K2SrSnS4 (I-42m, #121), (001) biaxial strain, ε_∥ = -4.5%, ε_⊥ = 0 by DFT (PBEsol) → softest optical mode frequency at q = 0 (negative if unstable) 79.87 cm-1, orientationally averaged electronic relative permittivity ε_r,∞ 5.203, mean long-wavelength refractive index 2.281, double refraction (n_e − n_o) 0.070
Sr2TlIO6 (R3, #146) by MACE-MPA-0 (machine-learned potential) → softest optical mode frequency at q = 0 (negative if unstable) 60.89 cm-1